Computed values

r2SCAN ΔSCF on r2SCAN+rVV10 geometries predicts that a surface Ir atom (bonded to 9 Ir, and to Se of the adsorbate; 1.2 Å below the adsorbate-free surface's top heavy atom) beside intact adsorbed H2Se on 0.25 ML O(fcc)/Ir(111)-(2×2) (at a coverage of 0.98/nm²) (remark: its lab check passed, but had no case like this) has a binding energy of the Ir 4f7/2 photoemission line (zero at the Fermi level, calibrated using one measured line) of 60.47 eV, an EB(Ir 4f7/2) − EB(substrate Ir 4f7/2) of -0.33 eV, a ΔBE_initial(Ir 4f7/2) vs. substrate peak of -0.48 eV and a final-state contribution to the Ir 4f7/2 core-level shift relative to the substrate peak of 0.15 eV.